Calculated properties

Crystal; Case; Functional; Remark; Bader charge on F in the ground state [e]; Bader charge of F with the core hole (hole charge included) [e]; Change in adsorbate Bader electron population from the ground state to the core-hole state (overestimates electron transfer)
hydroxylated monoclinic (-111) HfO2 with surface densities of 2.3 × 10¹⁴ cm⁻² terminal OH, 2.3 × 10¹⁴ cm⁻² bridging OH and 2.3 × 10¹⁴ cm⁻² H2O; "F atom (bonded to Mo, and to Hf of the surface; accepting an H bond from O; F-Mo 2.01 Å, F-surface Hf 2.40 Å) of intact adsorbed MoF6, coverage = 0.76/nm2"; r²SCAN on r²SCAN+rVV10 geometries; a bond of the surface opens; -0.69; -0.03; 0.24